Simulation summary

| compound | system | theory | remark | ⁴⁷Ti Fermi contact term a_iso [MHz] | ⁴⁷Ti anisotropic hyperfine coupling b (A∥ = a + 2b) [MHz] |
|---|---|---|---|---|---|
| rutile TiO2 | substitutional osmium impurity at the titanium site (Os_Ti), charge +2, spin 1, about C2h symmetry, nucleus: Ti with 6 O at 1.90 to 2.10 Å, 3.65 Å from the atom with the most spin, mean of 2 alike | DD-PBE0 on HSE06 geometries | hardly checked against measurements for such a metal | -1.70 | -0.30 |